Computed values

According to rev-vdW-DF2 on r²SCAN+rVV10 geometries, the reaction Zr-O + HBr → Zr-Br + H-O of one molecule with one Zr-O bond in non-crystalline ZrO$_2$ (breaking one 1.96 Å bond, chosen for its low saddle-point energy, between an attacked Zr with 6 O ligands and a leaving O linking 2 Zr at an angle of 146°) (remark: barely checked against measurements; a learned potential made the glass; other bonds change too; probably about 0.2 eV too low, to judge by coupled cluster on molecules; the search is unsure in glasses with a metal) has an E$_{TS}$ (vs. free gas + empty glass) of 1.27 eV.
At the r²SCAN on r²SCAN+rVV10 geometries level, the reaction Hf-O + H2 → Hf-H + H-O of one molecule with one Hf-O bond in non-crystalline La$_2$Hf$_2$O$_7$ (search over bonds of this kind, lowest result) (remark: barely checked against measurements; a learned potential made the glass; probably about 0.2 eV too low, to judge by coupled cluster on molecules; the search is unsure in glasses with a metal; the molecule may have easier ways to react; the energy may include a settling of the glass) shows an E$_{TS}$ (vs. free gas + empty glass) of 0.66 eV.
At the r²SCAN on r²SCAN+rVV10 geometries level, the reaction Al-O + H2 → Al-H + H-O of one molecule with one Al-O bond in non-crystalline HfAl$_2$O$_5$ (single typical site: bond length 1.82 Å, Al under attack with 5 O neighbors, departing O with 3 Al neighbors and angles to the bond of 98° and 132°) (remark: barely checked against measurements; a learned potential made the glass; other bonds change too; probably about 0.2 eV too low, to judge by coupled cluster on molecules; the search is unsure in glasses with a metal; the attacked bond doesn't fully break) shows an E$_{TS}$ (vs. free gas + empty glass) of 2.70 eV and a barrier to reaction from the molecule's energetically most favourable state beside the bond of 1.45 eV.
At the r²SCAN+rVV10 level, the reaction Si-N + HBr → Si-Br + H-N of one molecule with one Si-N bond in non-crystalline Si$_4$O$_5$N$_2$ (single representative site, d(Si–N) = 1.73 Å, attacked Si coordination: 3 O + 1 N, leaving N coordination: 3 Si, ∠Si–N–Si = 111° and 117° to the breaking bond) (remark: barely checked against measurements; a learned potential made the glass; probably about 0.2 eV too low, to judge by coupled cluster on molecules; the highest of 2 saddles; the attacked bond doesn't fully break) shows an E$_{TS}$ (vs. free gas + empty glass) of 1.97 eV and a barrier to reaction from the molecule's energetically most favourable state beside the bond of 2.40 eV.